Computed values

Compound; Symmetry; Case; Theory; Remark; E_surf [J/m2]; experiment
ordered Ga0.5Al0.5Sb (11-20); R3m, #160; 4.4 Å film; DFT (LDA); doubtful: it includes the strain energy of another functional's geometry; 0.57; -
zinc blende BP (110); -; 19.2 Å film; DFT-r2SCAN; doubtful: it includes the strain energy of another functional's geometry; 2.10; -
MnP-type IrSi (100); Pnma, #62; 5.6 Å film; DFT-PBEsol; doubtful: it includes the strain energy of another functional's geometry; 2.85; -
cubic SrF2 (111); Fm-3m, #225; 6.6 Å film; PET-MAD-S 1.6 (machine-learned potential); -; 0.45; surface energy = 0.43 J/m² (single crystal, (111) face, cleavage)